compound & space group & case & method & remark & calculated E_gap [eV] \\
\hline
monoclinic Zn(N3)2 & C2, No. 5 & - & DD-r2SCANH with spin-orbit coupling & - & 6.73 \\
Ca3La2Ag2ZrF18 & P3 & no spin & PBE0 & - & 6.73 \\
triclinic Pb15MnS48 & P1, No. 1 & - & DFT-HSE06 & - & 0.76 \\
monoclinic BaIn2F8 & C2/m, No. 12 & - & DFT-HSE06 & - & 6.13 \\
monoclinic Rb2InGe4As7 & Cm, No. 8 & - & DFT-r2SCAN & - & 0.47 \\
CaZnF4 & I41/a & - & DFT-HSE06 & - & 7.76 \\
Ruddlesden–Popper Ba3Sn2O7 & - & - & DFT-HSE06 & - & 3.63 \\
CaTi8Sn15O32 & Cm & - & r2SCANh & - & 1.89 \\
GdCd3 & P63/mmc & - & DFT-r2SCAN & - & 0.00 \\
Ag8Ga7BSe8S8 & P1 & - & r2SCANh & - & 1.98 \\
monoclinic Na2AgGdBr6 & P21/c, No. 14 & - & DFT-HSE06 & - & 4.22 \\
alpha-Mg2V2O7 & - & - & DFT-r2SCAN & - & 3.56 \\
cubic PtSn15Te16 & Im-3m, No. 229 & - & r2SCAN+rVV10 & - & 0.00 \\
M-type ErTaO4 & - & - & DD-r2SCANH & 4f levels left out & 6.66 \\
monoclinic BaIn2P2 & P21/m, No. 11 & - & G0W0 with spin-orbit coupling & - & 1.02 \\
cubic Cs2Ba2(CO3)3 & I213, No. 199 & - & DFT-HSE06 & - & 6.25 \\
tetragonal Cu2MgSnSe4 & I-42m, No. 121 & - & DFT-HSE06 & - & 0.95 \\
tetragonal Cu2ZnGeTe4 & I-42m, No. 121 & - & DFT-HSE06 & - & 0.39 \\
tetragonal MgInGaO4 & P4122, No. 91 & - & DFT-HSE06 & - & 3.88 \\
HgSnSe & Cmme & - & DFT-HSE06 & - & 0.00 \\
monoclinic Gd5Y3O12 & C2/c, No. 15 & - & DFT-r2SCAN & - & 4.15 \\
monoclinic Na2P2S6 & P21/m, No. 11 & - & DFT-HSE06 & - & 3.16 \\
trigonal InSiTe3 & P-31m, No. 162 & - & evGW0 & - & 1.12 \\
inverse spinel Zn2SnO4 & P4322, No. 95 & - & DFT-HSE06 & - & 3.25 \\
Mg32MnPt16Sn15 & Fmm2 & - & DFT-r2SCAN & - & 0.00 \\
monoclinic In24VAs7O56 & C2, No. 5 & - & DFT-HSE06 & - & 2.69 \\
monoclinic La2Ni7Al3 & P2/m, No. 10 & - & r2SCAN+rVV10 & - & 0.00 \\
Sc3TiO & Pm-3m & - & r2SCAN+rVV10 & - & 0.00 \\
trigonal Ba12La8Ti8TaNb7O60 & P3m1, No. 156 & - & DFT-HSE06 & - & 4.03 \\
Sc2Te & Pnma & - & r2SCAN+rVV10 & - & 0.00 \\
rhombohedral Be2GeO4 & R-3, No. 148 & - & DFT-r2SCAN & - & 4.96 \\
triclinic Zn8CrTa15N32 & P1, No. 1 & - & DFT-HSE06 & - & 1.89 \\